Calculations on an O vacancy with added NH near the interface of amorphous Al2O3 on ZnO(11-20) (depth in a-Al2O3 = 0.5 Å, relative to interface 1) with HISS (remark: one site in one model; its depth differs with its charge; the same calculation in HSE06 missed its lab check) yield a thermodynamic charge transition level ε(+2/0) referenced to the ZnO valence band maximum of 1.77 eV.